DFT results

When a surface Cu atom (bonded to 9 Cu, and to C and Cr of the adsorbate; level with the adsorbate-free surface's top heavy atom; one of 2 alike) beside reacted Cr(CO)6 (split into C5CrO5 (on Cu) and CO (on Cu)) on adsorbate-free Cu(111) (at a coverage of 1.14/nm²) is calculated with RPBE ΔSCF on r2SCAN+rVV10 geometries (remark: its lab check passed, but had no case like this; other products may be lower), the Cu 2p3/2 XPS peak position on a Fermi-referenced binding-energy scale calibrated with one measured line is 932.77 eV and the Cu 2p3/2 BE shift from the substrate signal is -0.04 eV.